DFT-r2SCAN predicts that KAgTiF6 [P312, no. 149] (remark: without LO-TO splitting) has a top optical phonon of 589 cm-1.